Calculated properties

According to r²SCAN, Sc5Ti4N7 (C2/m) has a rigidity modulus of 143 GPa and a Young's modulus of elasticity of 344 GPa.
At the r²SCAN level, CsRb4Tl3Sn8O12 (R3) shows a volume per atom of 24.4 Å^3/atom.